Calculated properties

We ran HSE06 hybrid DFT on the V_{Sb} (q = 0) defect in orthorhombic Ga4NP2Sb (Pmm2) (32-atom cell, from the pure elements) (remark: doubtful: it includes the strain energy of another functional's geometry) and found that its formation energy E_f is 0.25 eV.
We ran MACE-MPA-0 (machine-learned potential) on a neutral Al vacancy (site 1 of 2) in ZnAl2SnO6 (R3) (40-atom cell, from the pure elements) and found that its formation energy E_f is 10.32 eV.
We ran HSE06 hybrid DFT on a neutral Cu-on-Pt antisite in Pt2Cu5Ge (Pbam) (32-atom cell, from the pure elements) (remark: doubtful: it includes the strain energy of another functional's geometry) and found that its formation energy E_f is 1.06 eV.
We ran r2SCAN+rVV10 on a neutral Ta-on-Nb antisite in TaNbCo3Al3 (P4mm) (32-atom cell, from the pure elements) (remark: doubtful: it includes the strain energy of another functional's geometry) and found that its formation energy E_f is 0.17 eV.
We ran SevenNet-l3i5 (machine-learned potential) on a neutral Fe vacancy (site 2 of 3) in La2YFe9 (R-3m) (36-atom cell, from the pure elements) and found that its formation energy E_f is 1.41 eV.
When a neutral Ni-on-Si antisite (site 1 of 3) in Ca2Pt3NiSi4 (P-4m2) (30-atom cell, from the pure elements) is calculated with r2SCAN meta-GGA, the formation energy E_f is 0.95 eV.
When the Cu_{i} (q = 0) defect in rhombohedral intermetallic Ag6Cu (R-3m) (28-atom cell, Ag-rich) is calculated with SOGGA (remark: doubtful: it includes the strain energy of another functional's geometry), the formation energy E_f is 1.21 eV.
When a neutral Se vacancy (site 2 of 2) in MnCr2GeSe6 (R3) (30-atom cell, from the pure elements) is calculated with optPBE-vdW (remark: doubtful: it includes the strain energy of another functional's geometry), the formation energy E_f is 1.75 eV.
When a neutral Sn-on-Ti antisite (next to 1 Sn and 11 Ti) in Ti8Sn (I4/mmm) (27-atom cell, Ti-rich) is calculated with HSE06 hybrid DFT (remark: doubtful: it includes the strain energy of another functional's geometry), the formation energy E_f is 0.16 eV.
We ran AM05 on the P_{B} (q = 0) defect in wurtzite boron phosphide (36-atom cell, B-rich) (remark: doubtful: it includes the strain energy of another functional's geometry) and found that its formation energy E_f is 4.28 eV.
We ran r2SCAN meta-GGA on the In_{Ca} (q = 0) defect in cubic Ca6InO8 (calcium indium oxide) (Fm-3m) (30-atom cell, from the pure elements) and found that its formation energy E_f is 1.13 eV.
We ran SOGGA on the V_{Al} (q = 0) defect (site 2 of 3) in tetragonal intermetallic Fe4CoAl5 (P4/mmm) (40-atom cell, from the pure elements) (remark: doubtful: it includes the strain energy of another functional's geometry) and found that its formation energy E_f is 4.07 eV.
When the H_{i} (q = 0) defect in tetragonal intermetallic LaRhAl5 (P4/mmm) (28-atom cell, from the pure elements) is calculated with PET-OMat-S (machine-learned potential), the formation energy E_f is -0.03 eV.
We ran MACE-MPA-0 (machine-learned potential) on a neutral Ba vacancy (next to 3 Ag and 2 Pt) in Ba4PtAg2 (P-1) (35-atom cell, from the pure elements) and found that its formation energy E_f is 1.97 eV.
We ran PET-OMat-S (machine-learned potential) on the H_{i} (q = 0) defect in rhombohedral SnGe5Si8 (R3m) (42-atom cell, from the pure elements) and found that its formation energy E_f is 1.22 eV.
When a neutral Sn interstitial in ScZrSnC (P-6m2) (32-atom cell, from the pure elements) is calculated with TM (remark: doubtful: it includes the strain energy of another functional's geometry), the formation energy E_f is 3.63 eV.
We ran DFT (PBEsol) on the V_{Pd} (q = 0) defect (site 1 of 5) in tetragonal Sc3Pd12Sb (scandium palladium antimonide) (P4/mmm) (32-atom cell, from the pure elements) and found that its formation energy E_f is 2.03 eV.
When the V_{Pd} (q = 0) defect in cubic Pd3TlH (palladium thallium hydride) (Pm-3m) (40-atom cell, from the pure elements) is calculated with DFT (PBEsol), the formation energy E_f is 0.90 eV.
When a neutral Cu vacancy in Sc3CuO (Cmcm) (30-atom cell, from the pure elements) is calculated with MACE-MPA-0 (machine-learned potential), the formation energy E_f is 1.11 eV.
When the V_{Cs} (q = 0) defect (next to 3 Br and 3 Cl) in trigonal Cs3ClBr2 (P-3m1) (24-atom cell, from the pure elements) is calculated with DFT (PBEsol), the formation energy E_f is 4.96 eV.
We ran HSE06 hybrid DFT on the Ti_{Ta} (q = 0) defect in tetragonal intermetallic TiTa2Mo5 (I4/mmm) (32-atom cell, from the pure elements) (remark: doubtful: it includes the strain energy of another functional's geometry) and found that its formation energy E_f is 0.51 eV.
When the V_{Ti} (q = 0) defect in orthorhombic intermetallic TiWCoPt (Pmmm) (32-atom cell, from the pure elements) is calculated with N12 (remark: doubtful: it includes the strain energy of another functional's geometry), the formation energy E_f is 3.57 eV.
When the V_{Pt} (q = 0) defect (8-fold site) in triclinic intermetallic Mg5Pt3 (P-1) (32-atom cell, Pt-rich) is calculated with r2SCAN meta-GGA (remark: doubtful: it includes the strain energy of another functional's geometry), the formation energy E_f is 1.88 eV.
When a neutral W vacancy in Ta2WMo (Fm-3m) (32-atom cell, from the pure elements) is calculated with HSE06 hybrid DFT (remark: doubtful: it includes the strain energy of another functional's geometry), the formation energy E_f is 3.44 eV.